compound & functional & remark & result & experimental value \\
\hline
La₀.₉Y₀.₁O₁.₅/Si stack & r2SCAN with hybrid band edges & a learned potential made the glass; this method failed its lab check & conduction band discontinuity ΔEc (positive if higher in La₀.₉Y₀.₁O₁.₅) 1.747 eV; valence band discontinuity ΔEv (positive if higher in Si) 2.261 eV & - \\
Si(001)/Gd₃Si₅ interface, with W segregated at the interface & r2SCAN with HSE06 band edges & this method failed its lab check; 4f levels left out & Ec − EF at the interface 0.47 eV; EF − Ev at the interface 0.65 eV & - \\
AlGaAs₂(001)/Sn interface & r2SCAN with HSE06 band edges & this method failed a lab check: a barrier's change between two contacts on one III–V crystal; this method failed a lab check: a barrier's change between two nitrides or other such compounds on Si or Ge & Ec − EF at the interface 0.83 eV; EF − Ev at the interface 0.91 eV & - \\
Si(110)/VIr interface & r2SCAN with HSE06 band edges & this method failed its lab check & Ec − EF at the interface 0.67 eV; EF − Ev at the interface 0.45 eV & - \\
PdGe(111) (Pnma)/Si(111) (Fd3̄m) interface & r2SCAN+rVV10 with HSE06 band edges & this method failed a lab check: a barrier's change between two metals on one substrate & Ec − EF at the interface 0.64 eV; EF − Ev at the interface 0.48 eV & - \\
Si(110)/ScSi interface, with Zn segregated at the interface & r2SCAN with HSE06 band edges & this method failed its lab check & Ec − EF at the interface 0.55 eV; EF − Ev at the interface 0.57 eV & - \\
Si(111)/RhSi interface, with Be segregated at the interface & r2SCAN with HSE06 band edges & this method failed its lab check & Ec − EF at the interface 0.71 eV; EF − Ev at the interface 0.41 eV & - \\
GaAs(001)/ScPd₂Ga interface & r2SCAN with HSE06 band edges & this method failed its lab check & Ec − EF at the interface 0.67 eV; EF − Ev at the interface 0.55 eV & - \\
AlGaN₂(0001)/TaSi₂ interface & r2SCAN with HSE06 band edges & this method failed its lab check & Ec − EF at the interface 1.36 eV; EF − Ev at the interface 2.83 eV & - \\
Pm-3m FeRh(100) on I4/mmm CaO2(001) & r2SCAN+rVV10 with HSE06 band edges & this method failed a lab check: a barrier's change between two metals on one substrate & Ec − EF at the interface 3.99 eV; EF − Ev at the interface 1.12 eV & - \\
Hf2Ga on InAlAs2(001) & r2SCAN with HSE06 band edges & this method failed its lab check & Ec − EF at the interface 0.51 eV; EF − Ev at the interface 0.85 eV & - \\
CdS(101̄0)/Y interface & r2SCAN with HSE06 band edges & this method failed a lab check: a barrier's change between two contacts on one III–V crystal; this method failed a lab check: a barrier's change between two nitrides or other such compounds on Si or Ge & Ec − EF at the interface 0.04 eV; EF − Ev at the interface 2.12 eV & - \\
Fd-3m ScNi2(100) on P41212 TeO2(100) & r2SCAN+rVV10 with HSE06 band edges & this method failed a lab check: a barrier's change between two metals on one substrate & Ec − EF at the interface 2.25 eV; EF − Ev at the interface 1.87 eV & - \\
LaTe on Cd2SeTe(001) & r2SCAN with HSE06 band edges & this method failed its lab check & Ec − EF at the interface -0.33 eV; EF − Ev at the interface 1.42 eV & - \\
W2B on ZnO(10-10) & r2SCAN with HSE06 band edges & this method failed its lab check & Ec − EF at the interface -0.06 eV; EF − Ev at the interface 2.56 eV & - \\
P213 CoSi(110) on C2/m CuNbO3(110) & r2SCAN+rVV10 with HSE06 band edges & this method failed a lab check: a barrier's change between two metals on one substrate & Ec − EF at the interface 0.61 eV; EF − Ev at the interface 1.63 eV & - \\
Pt₂Si(112) (I4/mmm)/InGaP₂(112) (P4̄m2) [zincblende (110)] interface & r2SCAN+rVV10 with HSE06 band edges & this method failed a lab check: a barrier's change between two metals on one substrate & Ec − EF at the interface 0.81 eV; EF − Ev at the interface 0.97 eV & - \\
SrHg(110) (Pm3̄m)/AlGaN₂(100) (Pmc2₁) [wurtzite (11-20)] interface & r2SCAN+rVV10 with HSE06 band edges & this method failed a lab check: a barrier's change between two metals on one substrate & Ec − EF at the interface 1.66 eV; EF − Ev at the interface 2.72 eV & - \\
NbIr(100) (P4/mmm)/CaPtO₃(010) (Cmcm) interface & r2SCAN+rVV10 with HSE06 band edges & this method failed a lab check: a barrier's change between two metals on one substrate & Ec − EF at the interface 0.59 eV; EF − Ev at the interface 2.52 eV & - \\
Pd(111)/Hf-terminated SrHfO₃(101) (orthorhombic perovskite structure) interface & r2SCAN+rVV10 with HSE06 band edges & - & Ec − EF at the interface 3.31 eV & - \\
InAlP₂(001)/Au interface & r2SCAN with HSE06 band edges & this method failed a lab check: a barrier's change between two contacts on one III–V crystal; this method failed a lab check: a barrier's change between two nitrides or other such compounds on Si or Ge & Ec − EF at the interface 1.25 eV; EF − Ev at the interface 0.98 eV & - \\
Ti2AlN on Si(110) & r2SCAN with HSE06 band edges & this method failed its lab check & Ec − EF at the interface 0.28 eV; EF − Ev at the interface 0.84 eV & - \\
Pt on AlAs(001) & r2SCAN with HSE06 band edges & this method failed a lab check: a barrier's change between two contacts on one III–V crystal; this method failed a lab check: a barrier's change between two nitrides or other such compounds on Si or Ge & Ec − EF at the interface 1.04 eV; EF − Ev at the interface 0.95 eV & Pt on AlAs: Schottky barrier for electrons = 1 eV (300 K) \\
AuZn(100) (Pm3̄m)/MgO(100) (Fm3̄m) interface & r2SCAN+rVV10 with HSE06 band edges & this method failed a lab check: a barrier's change between two metals on one substrate & Ec − EF at the interface 2.86 eV; EF − Ev at the interface 3.84 eV & - \\
AlSb(001)/Cr interface & r2SCAN with HSE06 band edges & this method failed a lab check: a barrier's change between two contacts on one III–V crystal; this method failed a lab check: a barrier's change between two nitrides or other such compounds on Si or Ge & Ec − EF at the interface 1.07 eV; EF − Ev at the interface 0.50 eV & - \\
CuSe₂(010) (Pnnm)/ScAl₃N₄(010) (Cm) [wurtzite (11-20)] interface & r2SCAN+rVV10 with HSE06 band edges & this method failed a lab check: a barrier's change between two metals on one substrate & Ec − EF at the interface 3.08 eV; EF − Ev at the interface 1.96 eV & - \\
H-terminated diamond(110)/WNi₄ interface & r2SCAN with HSE06 band edges & this method failed its lab check & Ec − EF at the interface 4.86 eV; EF − Ev at the interface 0.44 eV & - \\
YAg(100) (Pm3̄m)/In₂S₃(001) (I4₁/amd) interface & r2SCAN+rVV10 with HSE06 band edges & this method failed a lab check: a barrier's change between two metals on one substrate & Ec − EF at the interface -0.17 eV; EF − Ev at the interface 2.10 eV & - \\
Hf₃Ge₂(100) (P4/mbm)/HfO₂(010) (Pbca) interface & r2SCAN+rVV10 with HSE06 band edges & this method failed a lab check: a barrier's change between two metals on one substrate & Ec − EF at the interface 1.05 eV; EF − Ev at the interface 4.96 eV & - \\
AlN(101̄0)/Ti₃Ir interface & r2SCAN with HSE06 band edges & this method failed its lab check & Ec − EF at the interface 2.82 eV; EF − Ev at the interface 2.78 eV & - \\
ZnO(0001)/RuAl interface & r2SCAN with HSE06 band edges & this method failed its lab check & Ec − EF at the interface -0.63 eV; EF − Ev at the interface 3.13 eV & - \\
Nb(110)/Zr-terminated CaZrO₃(010) (orthorhombic perovskite structure) interface & r2SCAN+rVV10 with HSE06 band edges & - & Ec − EF at the interface 1.56 eV & - \\